First-principles data

We ran TASK on ordered Mg₀.₄Hg₀.₆Se₀.₂S₀.₂Te₀.₆ (C222₁, no. 20) and found that its harmonic average of the effective mass of holes over crystal directions is 0.744 m_0.
We ran GGA-PBEsol on TlAgMnSnCl₆ (R3, no. 146) and found that its harmonic average of the effective mass of holes over crystal directions is 0.866 m_0, its maximum local spin moment is 4.361 μB and its median optical excitation energy is 5.899 eV.
We ran HSE on Na2AuGaF6 (C2/m) (+0.5% biaxial strain in the (100) plane) (remark: doubtful) and found that its harmonic average of the effective mass of holes over crystal directions is 6.023 m_0.
When In₂AlP₂As (Cm, no. 8) is calculated with WC, the harmonic average of the effective mass of holes over crystal directions is 0.160 m_0.
When CaSiF₆ (R3̄, no. 148) is calculated with sX-LDA (remark: doubtful), the harmonic average of the effective mass of holes over crystal directions is 8.656 m_0.
When delafossite AgInO₂ (biaxial ε∥ = -1%, (112̄0) plane) is calculated with HSE (remark: doubtful), the harmonic average of the effective mass of holes over crystal directions is 1.110 m_0.
When C₂₂H₂₄S₂ (P1̄, no. 2) (under 1 GPa pressure) is calculated with GAM (remark: doubtful), the harmonic average of the effective mass of holes over crystal directions is 3.266 m_0.
We ran LDA on Cd3HgZn3S7 (R3m) and found that its harmonic average of the effective mass of holes over crystal directions is 0.366 m_0.